Simulation summary

According to HSE06, trigonal Rb2AgRhH6 (space group P-3m1) has an E_f of -0.32 eV/atom.
At the HSE06 level, monoclinic ordered In2S2Te0.5Se0.5 (space group C2/m) shows an E_f of -0.49 eV/atom.
According to LDA, orthorhombic Li2SrSnTe2Se2 (space group Fmm2) has an E_f of -0.99 eV/atom.
According to GGA-PBEsol, cubic ordered GaP0.875As0.125 (space group F-43m) has an E_f of -0.39 eV/atom.
At the GGA-PBEsol level, cubic Sr8N4Se (space group F-43m) shows an E_f of -0.77 eV/atom.
According to PET-MAD-S 1.6 (machine-learned potential), Sc4N3 (space group Pm-3m) has an E_f of -1.89 eV/atom.
At the HSE06 level, Nb8Ni3Ru (space group C2/m) shows an E_f of -0.08 eV/atom.
At the SCAN+rVV10 level, tetragonal Cu2CoHfSe4 (space group I-42m) (remark: doubtful: it includes the strain energy of another functional's geometry) shows an E_f of -0.55 eV/atom.
According to r2SCAN+SOC, Lu3N2 (space group P-3m1) has an E_f of -1.62 eV/atom.
According to GGA-PBEsol, NaKSeS (space group P3m1) has an E_f of -0.80 eV/atom.
According to optB86b-vdW, LuZrN2 (space group R-3m) has an E_f of -2.04 eV/atom.
At the r²SCAN level, hexagonal CaZn2O3 (space group P6_3mc) shows an E_f of -2.01 eV/atom.
At the RPA@r2SCAN level, cubic MgSO4 (space group F-43m) shows an E_f of -2.06 eV/atom. Experimentally, MgSO4 (phase not stated) has a formation enthalpy of -1278 kJ/mol (298 K).
At the GGA-PBEsol level, cubic MgTiF6 (space group Fm-3m) shows an E_f of -3.51 eV/atom.
At the PET-MAD-S 1.6 (machine-learned potential) level, monoclinic BeCdZn2Se4 (space group Cm) shows an E_f of -0.82 eV/atom.
At the r²SCAN level, orthorhombic Sc2InN3 (space group Cmcm) shows an E_f of -1.40 eV/atom.
According to HSE06, cubic Ca2ZnGa (space group Fm-3m) has an E_f of -0.32 eV/atom.
At the HSE06 level, In3Al4P7 (space group R3m) (remark: doubtful: it includes the strain energy of another functional's geometry) shows an E_f of -0.53 eV/atom.
According to MACE-MPA-0 (machine-learned potential), monoclinic InGaB2N3Sb (space group Cm) has an E_f of -0.35 eV/atom.
At the SCAN level, TaSi2C3 (space group P3m1) (remark: doubtful: it includes the strain energy of another functional's geometry) shows an E_f of -0.05 eV/atom.
At the AM05 level, triclinic MgCu4Te2Se3 (space group P1) (remark: doubtful: it includes the strain energy of another functional's geometry) shows an E_f of -0.20 eV/atom.
At the HSE06 level, rhombohedral ordered Sn0.4Ge0.3Si0.3 (space group R3m) shows an E_f of 0.14 eV/atom.
According to SevenNet-0 (machine-learned potential), tetragonal NdCoSi3 (space group I4mm) has an E_f of -0.69 eV/atom.
According to r²SCAN, cubic SrLaAgCu (space group F-43m) has an E_f of -0.12 eV/atom.